First-principles data

## PtPdGeSi in Pmn21, (100)-oriented surface, t_film = 7.2 Å
DFT-PBEsol results
mean density of states in a window of roughly ±0.2 eV centred on EF: 0.386 states/eV per atom

## alpha-hafnium metal
rev-vdW-DF2 results
mean density of states in a window of roughly ±0.2 eV centred on EF: 0.802 states/eV per atom

## AlB2 (aluminium diboride) in P6/mmm, (11-20)-oriented surface, t_film = 6.0 Å
rev-vdW-DF2 results
mean density of states in a window of roughly ±0.2 eV centred on EF: 0.232 states/eV per atom

## TiMo intermetallic in Cmmm, (100)-oriented surface, t_film = 11.1 Å
DFT (LDA) results
mean density of states in a window of roughly ±0.2 eV centred on EF: 1.251 states/eV per atom

## Ru in Fm-3m
DFT-PBEsol results
mean density of states in a window of roughly ±0.2 eV centred on EF: 1.045 states/eV per atom
Fermi velocity averaged over the Fermi surface: 6.956 10⁵ m/s

## CoSi (cobalt monosilicide), thin (001)-oriented layer, thickness ≈ 9 Å, Ru substituted for the outermost Co
DFT-PBE results
mean density of states in a window of roughly ±0.2 eV centred on EF: 0.505 states/eV per atom

## 4Hb-tantalum(IV) selenide, 2D slab, 1 layer thick
DFT (LDA) results
mean density of states in a window of roughly ±0.2 eV centred on EF: 0.621 states/eV per atom

## RuGeO4 in Cmmm
DFT-r2SCAN results
mean density of states in a window of roughly ±0.2 eV centred on EF: 0.450 states/eV per atom

## AuAg intermetallic in R-3m
DFT-PBEsol results
mean density of states in a window of roughly ±0.2 eV centred on EF: 0.292 states/eV per atom
Fermi velocity averaged over the Fermi surface: 13.06 10⁵ m/s

## ordered CuSe0.5Te0.5 in Pmm2, 2D slab, 2L
r2SCAN+rVV10 results
mean density of states in a window of roughly ±0.2 eV centred on EF: 0.382 states/eV per atom

## WRuN (tungsten ruthenium nitride) in P4/nmm, (100)-oriented surface, t_film = 7.1 Å
vdW-DF-C09 results
mean density of states in a window of roughly ±0.2 eV centred on EF: 0.651 states/eV per atom

## K2TlIn intermetallic in F-43m, (110)-oriented surface, t_film = 11.6 Å
DFT-PBE results
remark: doubtful
mean density of states in a window of roughly ±0.2 eV centred on EF: 0.442 states/eV per atom

## Zr2CN in R-3m, (10-10)-oriented surface, t_film = 4.7 Å
DFT-r2SCAN results
mean density of states in a window of roughly ±0.2 eV centred on EF: 0.516 states/eV per atom

## TiGeSi, thin (010)-oriented layer, about 9 Å thick, orientation given in the ordered crystal's axes, with vanadium in place of the outermost germanium
DFT-r2SCAN results
mean density of states in a window of roughly ±0.2 eV centred on EF: 0.594 states/eV per atom
spin polarization near EF: 9.77 %
largest local magnetic moment (spin contribution): 1.658 Bohr magnetons

## CuClBr in Cm, 2D slab, 5L
PBE+D3(BJ) results
mean density of states in a window of roughly ±0.2 eV centred on EF: 0.761 states/eV per atom

## FeB-type TiSi in Pnma, (010) surface, 5.4 Å film
DFT-PBEsol results
mean density of states in a window of roughly ±0.2 eV centred on EF: 0.614 states/eV per atom